First-principles data

amorphous phase of In-Ga-Zn-O with 1:1:2 cation stoichiometry, Zn atom (neighbours O at 1.96, 1.98, 2.03 and 2.43 Å; H at 1.68 Å; nearest metal Ga at 2.72 Å; 1.68 Å from the defect) at interstitial H (charge -1; as H on metal; nearest metals Zn at 1.7 Å, Ga at 1.7 Å, Zn at 2.9 Å, Zn at 3.0 Å and In at 3.3 Å) | r²SCAN (remark: not checked against measurements; a learned potential made the glass; usually not the lowest form at this charge; includes a lasting rearrangement of the glass; without the cell's charged background, about 0.2 eV higher per unit of positive charge; with the core hole its sign may differ) | initial-state Zn 1s binding-energy shift (relative to its element's mean in the defect-free film) 0.29 eV | initial-state Zn 1s binding-energy shift (relative to the same atom without the defect) 0.38 eV
0.5 ML O(3-fold hollow)/Mo(110)-(2×1), C atom (in C2H5; bonded to 2 H and C, and to 2 Mo of the surface) of reacted AlEt3 (split into C4H10Al (on O) and C2H5 (on Mo)), 0.89 nm⁻² coverage | r2SCAN+rVV10 (remark: other products may be lower) | bond length C-H 1.10 Å | bond length C-C 1.52 Å | shortest bond length C-Mo (to the surface) 2.28 Å | longest bond length C-Mo (to the surface) 2.44 Å | height above the adsorbate-free surface's top heavy atom 0.9 Å
silver cluster (n = 6) on a bare GaN(10-10) substrate, most stable cluster geometry obtained, surface reaction not included | rev-vdW-DF2 (remark: the same calculation in r2SCAN+rVV10 missed its lab check; a larger cell may hold a lower, longer shape) | binding energy per atom against isolated adatoms (positive if bound) 0.67 eV | energy to detach one atom as an isolated adatom 0.69 eV | energy per atom relative to the bulk metal 0.64 eV | binding energy per atom against free atoms (positive if bound) 2.13 eV | energy to split into adsorbed clusters of 4 and 2 atoms 0.57 eV | energy to split into adsorbed clusters of 3 and 3 atoms 0.84 eV
α-Al2O3 [R-3c], interstitial N, charge +1, spin 1, about C1 symmetry, nucleus: O with 4 Al at 1.84 to 2.01 Å, 2.57 Å from the atom with the most spin | r2SCAN on HSE06 geometries (remark: a lower, rearranged state exists; the ground state is unsure) | quadrupole coupling eQVzz/h of ¹⁷O 2.50 MHz | net spin on the atom (in its Voronoi cell) 0.038 electrons
amorphous InGaZnO4 (cooled at 3 K/ps), Ga atom (bonded to 4 O; 3.87 Å from the defect) at an O vacancy holding two H (charge +2; as one H on metal and a hydroxyl; the missing O was bonded to 2 In, 1 Ga and 1 Zn; nearest metals Ga at 1.9 Å, Zn at 2.1 Å, In at 2.3 Å, In at 2.5 Å and Zn at 3.3 Å) | HSE06 on r2SCAN geometries (remark: such values missed their lab check; a learned potential made the glass) | quadrupole coupling C_Q of ⁷¹Ga -18.5 MHz
TaC [Fm-3m], random distribution of tantalum vacancies, 12% of Ta sites, equivalent to 5.8 per 100 total lattice sites | r2SCAN on PBEsol geometries (remark: some light atoms bonded to each other) | rough share of the projected density of states at the Fermi level (on Ta) 77 % | rough share of the projected density of states at the Fermi level (on C) 23 %
P42/nmc tetragonal HfO2 containing 6.25% scandium and 6.25% tantalum on the metal sites, stress-free, Hf28Sc2Ta2O64 SQS supercell, one configuration | r2SCAN+rVV10 (remark: not checked against measurements) | shortest edge of the pseudocubic cell 5.042 Å | middle edge of the pseudocubic cell 5.045 Å | longest edge of the pseudocubic cell 5.176 Å
amorphous In-Ga-Zn oxide (In:Ga:Zn = 1:3:2), O atom (bonded to 1 Ga and 2 Zn; to 1 In, 1 Ga and 2 Zn without the defect; 2.64 Å from the defect) at interstitial H (charge +1; as a hydroxyl; nearest metals Zn at 2.4 Å, Zn at 2.5 Å, In at 2.6 Å, Zn at 2.7 Å and Zn at 3.0 Å) | LAK on r2SCAN geometries (remark: such values missed their lab check; a learned potential made the glass) | quadrupole coupling C_Q of ¹⁷O 4.16 MHz